{"formula": "Bi2CaO6", "sg": "P-31m, no. 162", "xc": "DFT (PBEsol)", "remark": "without LO-TO splitting", "highest-frequency Γ mode without LO–TO splitting [cm⁻¹]": 559}
{"formula": "FeEu2H6", "sg": "Fm-3m, no. 225", "case": "(001) in-plane biaxial strain of +1%", "xc": "DFT (PBEsol)", "remark": "without LO-TO splitting", "highest-frequency Γ mode without LO–TO splitting [cm⁻¹]": 1596}
{"formula": "CrTa", "sg": "Pm-3m, no. 221", "xc": "PET-OMAD-S (machine-learned potential)", "remark": "without LO-TO splitting", "highest-frequency Γ mode without LO–TO splitting [cm⁻¹]": 259}
{"formula": "PtSn2S4Se2", "sg": "P3m1, no. 156", "xc": "HSE06+D3(BJ)", "remark": "without LO-TO splitting", "highest-frequency Γ mode without LO–TO splitting [cm⁻¹]": 365}
{"formula": "tetragonal Pt2Si", "xc": "HSE06 hybrid DFT", "remark": "without LO-TO splitting", "highest-frequency Γ mode without LO–TO splitting [cm⁻¹]": 334}
{"formula": "Li4IClBr2", "sg": "I-4, no. 82", "xc": "r2SCAN meta-GGA", "remark": "without LO-TO splitting", "highest-frequency Γ mode without LO–TO splitting [cm⁻¹]": 367}
{"formula": "SnPdYLi", "sg": "F-43m, no. 216", "xc": "DFT (PBEsol)", "remark": "without LO-TO splitting", "highest-frequency Γ mode without LO–TO splitting [cm⁻¹]": 340}
{"formula": "Ga2ZnMgSr", "sg": "I-4m2, no. 119", "xc": "MACE-MPA-0 (machine-learned potential)", "remark": "without LO-TO splitting", "highest-frequency Γ mode without LO–TO splitting [cm⁻¹]": 211}
{"formula": "magnetite (Fe3O4)", "sg": "Fd-3m", "case": "-3% uniaxial strain along [001]", "xc": "r2SCAN meta-GGA", "remark": "without LO-TO splitting", "highest-frequency Γ mode without LO–TO splitting [cm⁻¹]": 626, "experimental value": "unstrained Fe3O4 (inverse spinel, Fd-3m): highest zone-centre phonon 668 cm⁻¹ (A1g Raman mode, Raman spectroscopy)"}
{"formula": "KIF2", "sg": "P63/mmc, no. 194", "xc": "PET-MAD-S 1.6 (machine-learned potential)", "remark": "without LO-TO splitting", "highest-frequency Γ mode without LO–TO splitting [cm⁻¹]": 482}
{"formula": "Cu2Al3Mo", "sg": "P4/mmm, no. 123", "xc": "EAM (force field)", "remark": "doubtful: it relaxed to a cell whose proportions differ from the given one's by over 8%; without LO-TO splitting", "highest-frequency Γ mode without LO–TO splitting [cm⁻¹]": 273}
{"formula": "Fr2Na3Cl5", "sg": "C2/m", "xc": "PET-MAD-S 1.6 (machine-learned potential)", "remark": "without LO-TO splitting", "highest-frequency Γ mode without LO–TO splitting [cm⁻¹]": 176}